Calculated properties

| Compound | Symmetry | Functional | Bulk elastic modulus [GPa] |
|---|---|---|---|
| SnAl2Te | I-42d | PET-OMAD-S (machine-learned potential) | 44 |
| BiScSe3 | P21/m | DFT (PBEsol) | 28 |
| PdTiGe | P-6m2 | DFT (PBEsol) | 165 |
| HgSr2O3 | R-3m | DFT (PBEsol) | 74 |
| Zn3CdSi2O8 | R-3m | DFT (PBEsol) | 192 |
| La3YAs4 | Cmmm | hybrid DFT (HSE06) | 72 |
| ZnCd2MgS4 | P-42m | DFT (LDA) | 70 |
| PdFeZr4 | P4/mmm | SevenNet-l3i5 (machine-learned potential) | 126 |